## MoReS4 (Pm)
r2SCAN+rVV10 results
formation energy: -0.74 eV/atom

## Ge2SSe (Pmc21), sheet, 1 layer
rev-vdW-DF2 results
mean distance to the nearest neighbour: 2.469 Å
height between the outermost atoms: 2.503 Å
lattice constant a: 3.841 Å
lattice constant b: 4.249 Å

## tetragonal gallium antimonide (GaSb) (I-4m2), Sn at the Ga position, dopant: Sn, 6.25%
PBE+D3 results
density of states within about 0.4 eV of the Fermi level: 0.407 states/eV per atom

## tetragonal Mo2Nb2W(1 0 1) (I4/mmm), 12.6 Å thick film
PBE results
mean distance to the nearest neighbour: 2.679 Å
distance between the film's outermost nuclei: 11.58 Å
shortest distance between two atoms: 2.548 Å

## orthorhombic ordered Sn0.25Si0.25Ge0.5 (Imm2)
r2SCAN results
calculated band gap: 0.00 eV

## trigonal C5GeSi6 (P31m), Sn at the Si position (site 3 of 3), on 1 of 18 sublattice sites
r2SCAN results
lattice constant a: 5.607 Å
lattice constant c: 5.296 Å
mean distance from the doped site to its 3 nearest neighbours: 2.184 Å
change in volume per atom: 2.244 %

## orthorhombic titanium orthosilicate (TiSiO4) (Cmmm), Ta at the Ti position, on 1 of 4 sublattice sites
MACE-MPA-0 (machine-learned potential) results
substitution energy: 0.31 eV

## WMoSeTe3 (Pm)
PBEsol results
remark: doubtful: it includes the strain energy of another functional's geometry
formation energy: -0.30 eV/atom

## triclinic ordered Al0.25In0.75Se (P1)
LDA results
calculated band gap: 1.06 eV

## rhombohedral NiPd (R-3m)
PBEsol results
density of states within about 0.2 eV of the Fermi level: 1.578 states/eV per atom
mean Fermi velocity: 2.955 10⁵ m/s
spin polarisation near the Fermi level: -78.04 %
largest spin moment on one atom: 0.862 μB

## ilmenite lithium niobate(10-11), 4.3 Å thick film
vdW-DF2 results
ionization potential: 7.35 eV

## rhombohedral ordered Na0.5Li0.5NbO3 (R3)
rSCAN results
calculated band gap: 4.35 eV

## tetragonal Ga2GeMgN4 (I-4)
vdW-DF-cx results
calculated widest gap near the Fermi level: 2.020 eV
calculated gap between filled and empty levels: 2.020 eV

## In4GaP4As (Cm), Ge substituting for P (site 1 of 4), 1 in 12
PBE results
remark: doubtful
substitution energy: 1.33 eV

## monoclinic Ge15P (C2/m), distant dopant pair
AM05 results
density of states within about 0.4 eV of the Fermi level: 0.245 states/eV per atom

## LaZn2 (Imma), (110) surface, 9.8 Å film
PBEsol results
density of states within about 0.2 eV of the Fermi level: 0.767 states/eV per atom

## alpha-gallium oxide (R-3c)
LDA results
calculated widest gap near the Fermi level: 2.723 eV
calculated gap between filled and empty levels: 2.723 eV
experimental value: band gap = 5.1 eV (α, corundum)

## WMo3Se8 (P-6m2), neutral F interstitial, 36-atom cell
PBE+D3(BJ) results
largest shift of a host atom: 1.427 Å

## rhombohedral BiAlO3 (R3c), (11-20) surface, 10.7 Å film
HSE06@PBE results
ionization potential: 6.76 eV

## monoclinic C5Mo6 (C2/m)
PBEsol results
volume: 11.0 Å³/atom

## RuRh (R-3m), neutral Ru vacancy, 32-atom cell, Ru-rich
PBE results
formation energy: 1.96 eV

## rhombohedral lithium bismuthate (LiBiO3) (R-3)
PBE+D3(BJ) results
hole mass (harmonic mean over directions): 3.419 m_e

## body-centered cubic tantalum
PBEsol results
density of states within about 0.4 eV of the Fermi level: 1.301 states/eV per atom

## orthorhombic zinc silicon nitride(0 1 0) (Pna21), 15.8 Å thick film
PBE+D3(BJ) results
ionization potential: 6.03 eV